1. zinc-blende AlP (No. 216), C<sub>Al</sub> defect, net charge +1 e: GGA-PBEsol direction-independent on-site spring constant k of carbon 12.8 eV/Å²
2. Hg (R-3m), r2SCAN structure: PBEsol + Boltzmann transport with a constant mean free path (remark: the same calculation in r2SCAN missed its lab check; the lattice has imaginary phonons at 295 K in one or more functionals) low-field ordinary Hall constant at 295 K for a field applied along the a direction (positive if hole-like) -0.949 ×10⁻¹⁰ m³/C, initial slope dρ_H/dB of the ordinary Hall resistivity at 295 K for B ∥ c (negative if electron-like) -0.753 ×10⁻¹⁰ m³/C, directionally averaged low-field Hall coefficient R<sub>0</sub> at T = 295 K -0.884 ×10⁻¹⁰ m³/C
3. Mo(C<sub>6</sub>H<sub>6</sub>)(CO)<sub>3</sub> crystal, crystal of discrete molecules packed in P21/m, 2 f.u. in the primitive cell: rev-vdW-DF2 (remark: this method missed its lab check on differences between like compounds; this functional's sublimation energies depend on the pseudopotentials) sublimation energy excluding zero-point and thermal contributions 108.4 kJ mol⁻¹, subl. enthalpy (298 K) 101.4 kJ mol⁻¹, crystal dissociation energy into unrelaxed monomers 112.2 kJ mol⁻¹, energy change upon gas-phase geometry optimization of a molecule extracted from the crystal -3.8 kJ mol⁻¹
4. bare TiN(100) surface, reaction MoO2Br2 → MoO2Br2* (between the inhibitors) at a full inhibitor layer of aniline (bound by aniline → C6H6N* + ½ H2; 4.5 per nm²), in-plane cell area 1.78 nm², pressure of the gas 10 Pa: transition-state theory on rev-vdW-DF2//r²SCAN+rVV10 (remark: not checked against measurements; from a constrained structure, not a true saddle; the top may be a constrained point on the way into the layer; with estimated vibrations) log10 of the reverse rate constant in s⁻¹ at 400 °C -6.3, base-10 logarithm of the reactive sticking coefficient, 400 °C -11.0